1. monoclinic hafnium(IV) oxide, nearest-neighbor Si_{Hf}–H_{i} pair, total magnetization (μB): 0 for q = +1, 1 for q = 0: r2SCAN (remark: one charge is never the lowest (negative U); one vibration describes it poorly; from an extrapolated curve; such barriers missed their lab check, and real ones can be far lower) classical barrier to electron trapping by the defect in charge state +1, from configuration-coordinate curves 0.30 eV, nonradiative electron capture barrier in the Marcus approximation, charge state +1 before capture 0.22 eV
2. free-standing (112) slab of tetragonal (P42/nmc) ZrO2 with 8 cation layers, orientation given for a 3.6 × 3.6 × 5.2 Å bulk cell, each surface carrying 1 adsorbed HF per 37 Å²: r2SCAN+rVV10 (remark: not checked against measurements; the bare film is only metastable; it may have no barrier to the lower form; only metastable) average adsorption energy E_ads per HF molecule, referenced to the clean slab (negative if favourable) -2.826 eV
3. the reaction Al(N(CH3)2)2F* → Al(N(CH3)2)F* + N(CH3)2* on Al-terminated Ni2Al3(10-11): optB88-vdW//rev-vdW-DF2 (remark: the same calculation in rev-vdW-DF2 missed its lab check) Ea from the adsorbed reactant 0.93 eV, saddle-point energy with respect to the gaseous reactant -2.51 eV
4. interstitial C near the interface of amorphous Al2O3 on amorphous InGaZn4O7, 0.1 Å into the amorphous Al2O3 from interface 2, bonded to 2 O + 1 Zn at charge +3, bonded to 1 Ga + 1 O + 1 Zn at charge 0: r2SCAN (remark: one site in one model; includes a wider rearrangement of the stack; the defect moves or rebonds away from this site; the same calculation in HSE06 missed its lab check) effective correlation energy U_eff at charge state +1 -1.70 eV
5. ZB GaN containing 4.17% iron (cation basis), zero external stress, random alloy modelled by one Ga46Fe2N48 SQS: HSE06 on r2SCAN+rVV10 geometries (remark: this method missed its lab check) computed energy gap (counting any defect levels) 2.93 eV
6. SiH(CH3)3* decomposition to Si(CH3)3* and H* on the (110) face of molybdenum carrying 2.3 acetylacetonate groups per square nanometer, 1.75 nm² cell, acac: acetylacetonate: r2SCAN+rVV10//rev-vdW-DF2 (remark: the same calculation in rev-vdW-DF2 missed its lab check on clean surfaces' barriers; the layer has a lower arrangement that the search missed; the clean surface's value is doubtful; the clean surface's cell may differ in width) ΔΔE_TS (covered − clean, each vs. gas phase) 0.36 eV
7. Ge on W's site in amorphous WN, mean over sites: r2SCAN (remark: not checked against measurements; a learned potential made the glass; some hops don't start from their lowest state; only 1 site gave a value; sites were chosen for an easy hop of the host's atom) defect-pair binding energy with a neighbouring V_W (positive: attractive, negative: repulsive) -0.38 eV
8. amorphous mixed oxide of indium, gallium and zinc in the atomic proportions 1:1:2, Ga atom (neighbours O at 1.85, 1.86, 1.87 and 1.92 Å; nearest metal Zn at 2.81 Å; 4.06 Å from the defect) at an O vacancy with one H 4.3 Å away (charge 0; as H on metal; the missing O was bonded to 2 In and 2 Zn; the metals nearest to the vacant site are Zn at 1.9 Å, In at 2.1 Å, Zn at 2.2 Å, Zn at 2.6 Å and Zn at 3.2 Å): r2SCAN (remark: not checked against measurements; a learned potential made the glass; it may ionize in a larger cell; this method's Ga and In couplings were 30 to 70% too small in two measured radicals; the isotropic part lacks core polarization; this form is never the stable one in HSE06) isotropic component of the ⁶⁹Ga hyperfine coupling tensor 124 MHz, ⁶⁹Ga hyperfine tensor principal component with the smallest absolute value 121 MHz, principal ⁶⁹Ga hyperfine coupling constant of intermediate magnitude 121 MHz, ⁶⁹Ga hyperfine principal value (largest in magnitude) 131 MHz